| Crystal | Space group | Method | Enthalpy of formation [eV per atom] | measured |
|---|---|---|---|---|
| NaSr₂GdTe₄ | I4/mmm, no. 139 | r²SCAN | -1.76 | - |
| LiNiFe2F8 | P-1 | r²SCAN+U | -2.62 | - |
| Nd2HgO4 | C2/m | r²SCAN+rVV10 | -2.82 | - |
| Eu₃Y₄Rh₄Te₅ | R-3m, no. 166 | PBE | -1.23 | - |
| PaOBrF₂ | Pnma, no. 62 | r²SCAN+rVV10 | -3.42 | - |
| MgBeF₄ | Cmcm, no. 63 | PBE | -3.35 | - |
| RbMg₈Se₈Br | Pmc2₁, no. 26 | r²SCAN | -1.51 | - |
| Th₃Ir₃Pd₂ | Cmcm, no. 63 | PBE | -0.92 | - |
| NiB | P213 | PBE | -0.04 | NiB (orthorhombic, Cmcm): formation enthalpy -46.4 kJ/mol (298 K) |
| TaV₆Ir | Pm-3, no. 200 | r²SCAN | -0.21 | - |
| Ca₆MgAg₂ | Immm, no. 71 | r²SCAN | -0.17 | - |
| Hf₃VTe₂ | C2/m, no. 12 | r²SCAN+rVV10 | -0.46 | - |